| compound | symmetry | case | functional | remark | result |
|---|---|---|---|---|---|
| diamond cubic Si | Fd-3m | Te on Si's site next to interstitial C, charge +2, C1 symmetry, local vibrational mode: the 5th highest of 5, mostly of atoms other than the defect's C | r2SCAN meta-GGA | - | fraction of the mode's kinetic energy on a nearby Si atom (larger contribution of 2 such atoms) 0.23; squared amplitude of the normalized mass-weighted eigenvector on a Si atom 1.91 Å from the defect C 0.19; squared amplitude of the normalized mass-weighted eigenvector on a Si atom 1.95 Å from the defect C 0.10; squared amplitude of the normalized mass-weighted eigenvector on a nearby Si atom (smaller value of 2 such atoms) 0.07; fractional contribution of the defect's carbon atom to the kinetic energy of the mode 0.07; squared amplitude of the normalized mass-weighted eigenvector on a Si atom 1.93 Å from the defect C 0.02 |
| wurtzite AlN | P63mc | interstitial C, charge +2, C3v symmetry, local vibrational mode: the only one, mainly a stretch of N-C | r2SCAN meta-GGA | - | fractional contribution of the defect's carbon atom to the kinetic energy of the mode 0.56; fractional contribution to the kinetic energy of the mode from one nitrogen atom located 1.19 Å from the defect carbon 0.43; vibration angle of the defect's C atom with respect to the c-axis 0 degrees |
| beta-silicon nitride | - | C_Si–P_Si, charge -3, C1 symmetry, local vibrational mode: the 3rd highest of 5 found about its light atoms, in a phonon gap | r2SCAN meta-GGA | the defect has a further local mode, which wasn't calculated; further local modes may be missing | fractional contribution of the defect's phosphorus atom to the kinetic energy of the mode 0.02 |
| low quartz (silica) | - | F_O–P_Si, charge 0, C1 symmetry, local vibrational mode: the 3rd highest of 3, mostly of atoms other than the defect's P and F, in a phonon gap | r2SCAN meta-GGA | - | fractional contribution to the kinetic energy of the mode from one oxygen atom located 1.64 Å from the defect phosphorus 0.39; fractional contribution to the kinetic energy of the mode from one oxygen atom located 1.63 Å from the defect phosphorus 0.24; fraction of the mode's kinetic energy on a nearby Si atom (larger contribution of 2 such atoms) 0.17; squared amplitude of the normalized mass-weighted eigenvector on a nearby Si atom (smaller value of 2 such atoms) 0.11 |